Q: What does r2SCAN on HSE06 geometries give for the tantalum–gallium complex (Ta_{Zr}–Ga_{Zr}) in monoclinic zirconia in P21/c, No. 14 (charge +1, spin 1/2, about C1 symmetry, nucleus: O with 3 Zr at 2.04 to 2.19 Å, 2.74 Å from the atom with the most spin) (remark: a lower, rearranged state exists; in a test radical the isotropic part was over 25% off the all-electron value)?
A: The isotropic hyperfine interaction with the oxygen-17 nucleus is -13.2 MHz and the ¹⁷O anisotropic HFCC A_aniso (A∥ = A_iso + 2A_aniso) is -11.2 MHz.

Q: What does transition-state theory on HSE06-D3(BJ)//r2SCAN+rVV10 with a ωB97M-V cluster correction give for the reaction O-SiH2(NEt2)* + H2O2 → O-SiH2(OOH)* + HNEt2 (co-reactant's ligand exchange; following O-H* + SiH2(NEt2)2 → O-SiH2(NEt2)* + HNEt2; the grafted Si is bonded to one O of the surface) on (101) face of α-cristobalite (SiO2) bearing 4.9 single silanols (≡Si–OH) per square nanometre (lateral cell size 1.63 nm²) (remark: r2SCAN+rVV10 missed its lab check on barriers; other bonds change too)?
A: The log10 reaction rate (s⁻¹ per free site, from the gas, 1 Torr, 100 °C) is 3.2, the log10 reaction rate (s⁻¹ per free site, from the gas, 1 Torr, 200 °C) is 2.8, the log10 reaction rate (s⁻¹ per free site, from the gas, 1 Torr, 300 °C) is 2.6, the log10 reaction rate (s⁻¹ per free site, from the gas, 1 Torr, 400 °C) is 2.5, the common logarithm of the rate coefficient in s⁻¹ for reaction from the adsorbed state at T = 100 °C is 6.9 and the common logarithm of the rate coefficient in s⁻¹ for reaction from the adsorbed state at T = 200 °C is 8.1.

Q: What does TASK give for V_Si with 3 H atoms added, near the interface of Si3N4 on Si(001) (located in Si, interface 1 at a distance of 3.8 Å) (remark: one site in one model; shallow levels aren't counted)?
A: The stable charge state q for EF = EV (Si) is 0.00 e and the thermodynamically stable charge state for EF at the Si CBM is -1 e.

Task: estimate the RPBE result for Th diffusion along the coincidence-site-lattice interface between Ir(111) and N-terminated WC-structured TaN(0001) (16:13 surface unit cells, twist angle 13.9°, in-plane strain in TaN of 2.7% and 2.7%) (remark: the same calculation in r2SCAN missed its lab check; an idealized interface; may depend on the cell's width).
Answer: diffusion barrier of the Th_IrV_Ir pair along [-101] 4.64 eV, diffusion barrier of the Th_IrV_Ir pair along [1-21] 4.64 eV and thorium interstitial or interstitialcy migration barrier in the [-101] direction 2.69 eV